Calculated properties

Formula & Symmetry & Functional & Shear modulus [GPa] & Young's modulus [GPa] & Poisson ratio & Density [g/cm³] & Hydrostatic bulk modulus [GPa] & Universal anisotropy index & experimental value \\
\hline
Ti$_{6}$BP$_{2}$ & P-62m & r2SCAN & 119 & 290 & 0.22 & 4.76 & 169 & 0.06 & - \\
NbVW6 & P4/mmm & r2SCAN & 126 & 329 & 0.31 & 16.4 & 286 & 0.13 & - \\
Mg$_{2}$Si$_{2}$As$_{3}$P & C2 & r2SCAN & 33.6 & 86.6 & 0.29 & 3.29 & 68.2 & 1.1 & - \\
HfFeCoB$_{2}$ & I-4m2 & r2SCAN & 146 & 357 & 0.23 & 10.1 & 217 & 0.47 & - \\
Ba$_{2}$Ca$_{2}$BiPO & I4mm & r²SCAN+rVV10 & 30.3 & 74.8 & 0.23 & 5.13 & 46.2 & 0.58 & - \\
Hf$_{6}$FeSn$_{2}$ & P-62m & r2SCAN & 61.4 & 158 & 0.29 & 12.2 & 123 & 0.60 & - \\
TaCoRuGa & F-43m & r2SCAN & 89.9 & 239 & 0.33 & 12.3 & 230 & 0.80 & - \\
ScRhGa & P-62m & r2SCAN & 26.2 & 73.7 & 0.41 & 7.19 & 128 & 1.9 & - \\
Nb$_{6}$PtGa & Pm-3 & r2SCAN & 81.3 & 214 & 0.32 & 9.90 & 195 & 0.33 & - \\
Au$_{4}$SnSb$_{3}$ & Imm2 & r2SCAN & 18.4 & 51.7 & 0.41 & 11.2 & 90.6 & 0.97 & - \\
LaRu & P63/mmc & r2SCAN & 23.1 & 63.7 & 0.38 & 7.82 & 86.5 & 2.0 & - \\
CdI2-type RhTe$_{2}$ & - & r²SCAN+rVV10 & 21.2 & 56.7 & 0.34 & 8.26 & 55.0 & 1.6 & density = 8.26 g/cm³ (X-ray density) \\